Calculated properties

At the HSE06-D3(BJ)//r²SCAN+rVV10 level, the etch step (*O)3SiF + HF(g) + NH3(g) → (*O)2SiF2 + *OH + NH3(g) (HF breaking the Si-O back bond, with NH3 as the proton's relay) on α-quartz SiO2(10-10) with a vicinal silanol density of 7.6 nm⁻² (1.31 nm² supercell) (remark: not checked against measurements; a proton is already shared or passed in the adsorbed state; the reference surface relaxed to a lower form) shows a combined adsorption energy E_ads of both molecules in the pre-reaction complex (negative if favourable) of -1.98 eV.